Calculated properties

Calculations on substitutional Sb on the Mo site in 2H-MoSe2 with r2SCAN+rVV10 with HSE06 band edges (remark: this method missed its lab check) yield an acceptor ionization energy (0/-) of 0.50 eV and a transition level ε(0/-) measured down from the CBM of 0.89 eV.
With G0W0@r2SCAN + r2SCAN relaxation energies, we obtain for substitutional C on the N site in Si2ON2 (Cmc21) (remark: the carriers may be the host's own; a charge may not be stable; the host's gap may be too narrow; a doubtful quasiparticle; not converged with the cell's size; not checked against measurements) a transition level ε(+/0) measured from the VBM of 0.65 eV.
With HISS, we obtain for substitutional Se on the O site in monoclinic HfO2 (P21/c) (at the O site with 3 Hf neighbors (average distance 2.08 Å), spin moment 1 μB in the +3 charge state and 0 μB in the +2 charge state) (remark: it has rearranged away from the named sites; one charge is never the lowest (negative U); this method missed its lab check) a transition level ε(3+/2+) measured from the VBM of 1.67 eV and a transition level ε(3+/2+) measured down from the CBM of 4.90 eV.
With dielectric-dependent range-separated hybrid r2SCAN, we obtain for an adatom of Co on free-standing monolayer 2H-WSe2 (remark: a charge is only barely stable; such values missed their lab check) an acceptor ionization energy (0/-) of 2.57 eV, a transition level ε(0/-) measured down from the CBM of 0.01 eV and a CTL (0/-1) w.r.t. vacuum of -3.20 eV.
Calculations on substitutional Co on the Zr site in monoclinic ZrO2 (P21/c) with HSE06 (remark: less sure for a partly filled d or f shell; the carriers may be the host's own; a charge may not be stable; the host's gap may be too narrow; this method missed its lab check) yield a transition level ε(3+/2+) measured from the VBM of 0.48 eV and a transition level ε(3+/2+) measured down from the CBM of 4.78 eV.
Calculations on Ta on Si's site in diamond cubic Si (Fd-3m) (net spin 0 μB at charge +1 and 1 μB at charge 0) with HISS (remark: this method missed its lab check) yield a transition level ε(+/0) measured from the VBM of 0.29 eV and a donor ionization energy (+/0) of 1.13 eV. In experiments on Si (Fd-3m), the defect level above the valence band is 0.58 eV (for Ta, donor) and the defect level below the conduction band is 0.58 eV (for Ta, donor).
With r2SCAN, we obtain for Cu_i in amorphous Zr2Al2O7 (averaged over the lowest-energy site in each cell) (remark: not checked against measurements; a learned potential made the glass) a transition level ε(2+/+) measured from the VBM of 1.75 eV.
Calculations on substitutional Li on the Ga site complexed with substitutional O on the N site in wurtzite GaN (P63mc) (lowest formation energy configuration for each q) with HSE06 (remark: not checked against measurements) yield an acceptor ionization energy (0/-) of 0.74 eV, a dε(0/-1)/dP, referenced to the VBM of -9 meV/GPa and a pressure coefficient of the (0/-1) transition level relative to the conduction band, as depth below the CBM of 47 meV/GPa.
Calculations on oxygen interstitial defect in a-In-Zn-O, In/Zn = 1/5 (where, in charge state 0, a peroxide bond joins an O lying 2.05 Å from Zn and 2.39 Å from In to an O lying 2.03 and 2.22 Å from two Zn atoms) with r2SCAN (remark: a learned potential made the glass; not checked against measurements, and a related check on crystals missed; one site in one model) yield a transition level ε(0/2-) measured from the VBM of 0.54 eV.
Calculations on substitutional Ca on the Si site in 4H-SiC (P63mc) (lowest formation energy configuration for each q) with r2SCAN (remark: not checked against measurements) yield a transition level ε(-/2-) measured from the VBM of 1.28 eV, a dε(-1/-2)/dP, referenced to the VBM of 6 meV/GPa and a pressure coefficient of the (-1/-2) transition level relative to the conduction band, as depth below the CBM of -4 meV/GPa.
Calculations on substitutional Co on the Hf site in ordered Hf0.5Zr0.5O2 (Pc) (total magnetic moment 4 μB for q = +1 and 5 μB for q = 0, metastable configuration at q = +1) with HSE06 (remark: the same atoms are lower as another defect; may be a broken-symmetry spin state; the host itself traps this carrier about as well) yield a transition level ε(+/0) measured from the VBM of 0.39 eV and a donor ionization energy (+/0) of 5.22 eV.
Calculations on substitutional C on the Ga site in cubic GaAs with HSE06 (remark: spin-orbit coupling matters here, and is left out; this method missed its lab check) yield a transition level ε(+/0) measured from the VBM of 1.06 eV and a donor ionization energy (+/0) of 0.30 eV. Experiment gives GaAs (F-43m) a defect level below the conduction band of 0.006 eV (for C, simple donor) and a defect level below the conduction band of 5.9 meV (for C, donor, on Ga site).